## Zr2Ta3Cr [R-3m]
PBEsol results
electronic density of states near the Fermi level (within about 0.2 eV): 1.534 states/eV per atom